Simulation summary

formula	space group	functional	result
Cu$_2$PdNi	P4/mmm	r2SCAN	Ni 3d projected DOS at the Fermi level (states/eV per Ni atom) 1.35; Pd 4d projected DOS at the Fermi level (states/eV per Pd atom) 0.18; Cu 3d projected DOS at the Fermi level (states/eV per Cu atom) 0.22
Sn$_3$TaTi$_6$	P2$_1$/m	r2SCAN	D(E$_F$) with spin-orbit interaction 0.68 per eV per atom
InRh$_2$La$_5$	I4/mcm	r2SCAN	shortest La–Rh distance 2.97 Å; shortest La–In distance 3.47 Å
In$_2$CoY$_6$	Fm$\bar{3}$m	r2SCAN	net magnetization 0.10 T; degree of spin polarisation at the Fermi energy 53 %
Li5AgCl6	C2/m	HSE06	calculated electronic band gap 5.2 eV
Zn$_2$AgBO$_4$	I$\bar{4}$2m	r2SCAN	bulk modulus divided by modulus of rigidity 3.37; longitudinal sound velocity v$_L$ 6.05 km s⁻¹; shear sound velocity 2.79 km s⁻¹; Debye velocity 3.14 km s⁻¹; θ$_D$ 429 K; κ$_{min}$ 1.4 W/(m K)
K$_5$NpO$_8$	I$\bar{4}$	HSE06	calculated minimum direct energy gap 2.77 eV; calculated band-gap energy (incl. SOC) 2.45 eV; calculated minimum direct band gap with spin-orbit coupling 2.45 eV
D019 Co$_3$Cr	P6$_3$/mmc	r2SCAN	fractional change in magnetic moment per fractional change in volume 1.47; B 166 GPa